Simulation summary

Cr(CO)6 adsorbate on a bare silicon (100) substrate, p(2×2) buckled-dimer surface, 0.85 intact molecules per nm²; r2SCAN+rVV10 (remark: this method missed its lab check); adsorption energy (negative if bound) -0.71 eV
acetylacetone (enol) adsorbed on bare Mo(110), coverage 0.89 per nm², intact; vdW-DF2 (remark: the same calculation in r2SCAN+rVV10 missed its lab check); adsorption energy (negative if bound) -1.44 eV
acetylacetone (enol) adsorbed on α-cristobalite SiO2(101) with 4.9 F per nm², 0.61 intact molecules per nm²; r2SCAN+rVV10 (remark: not checked against measurements); adsorption energy (negative if bound) -0.57 eV
WF6(ads) on bare α-phase Al2O3(0001), 0.73 intact molecules per nm²; RPA@PBEsol//r2SCAN+rVV10 (remark: not checked against measurements; partly dissociated, with a bond stretched by over 18%; at best metastable, as a reacted form is lower in r2SCAN+rVV10; a bond of the surface opens); adsorption energy (negative if bound) -1.93 eV
octafluorocyclobutane adsorbed on hydroxylated monoclinic HfO2(-111), with 2.3 terminal OH, 2.3 bridging OH and 2.3 H2O per nm², 0.76 intact molecules per nm²; RPBE-D3//r2SCAN+rVV10 (remark: not checked against measurements); adsorption energy (negative if bound) -0.21 eV